Computed values

hydroxylated α-cristobalite SiO2(101) with 4.9 single silanols per nm², reaction O-Ni(dmamp)* + H2O → O-Ni(OH)* + Hdmamp (co-reactant's ligand exchange; following O-H* + Ni(dmamp)2 → O-Ni(dmamp)* + Hdmamp; the grafted Ni is bonded to one O and one OH of the surface; dmamp = 1-dimethylamino-2-methyl-2-propoxo), 1.63 nm² cell by transition-state theory on RPBE//r²SCAN+rVV10 (remark: r2SCAN+rVV10 missed its lab check on barriers; a lower path may exist; a spin crossing wasn't calculated; its electronic state is in doubt; the products lie above the transition state; the reference surface isn't in its lowest form; the reference surface relaxed to a lower form) → log10 of the reaction rate per free site in s⁻¹ from the gas at 1 Torr and 100 °C 0.1, log10 of the reaction rate per free site in s⁻¹ from the gas at 1 Torr and 200 °C 0.4, log10 of the reaction rate per free site in s⁻¹ from the gas at 1 Torr and 300 °C 0.6, log10 of the reaction rate per free site in s⁻¹ from the gas at 1 Torr and 400 °C 0.8